Calculated properties

Zn2ZrF8 (space group C2/m) | r2SCAN shifted to the HSE06 gap | refractive index in the long-wavelength limit 1.52 | ε∞ 2.31 | refractive index n (λ = 589 nm) 1.53 | Δn (long-wavelength limit) 0.025 | refractive-index anisotropy at 589 nm 0.026 | Abbe number 79
In2Se3 (space group C2/m) | r2SCAN+rVV10 | density of states effective mass of holes 1.9 m_0 | effective valence band density of states (300 K) 6.5e+19 cm^-3 | splitting of the top two valence bands 0.56 eV